Rb2KAs in P63/mmc, -0.5% biaxial strain in the (0001) plane | HSE06 hybrid DFT | computed smallest valence-to-conduction band gap at the same k-point 0.610 eV | energy relative to the unstrained structure 0.258 meV per atom | avg. in-plane stress (+ = tension) -0.160 GPa